compound; space group; functional; volume [Å3/atom]
Fe2P-type Pt2Ge; P-62m; HSE06 hybrid DFT; 15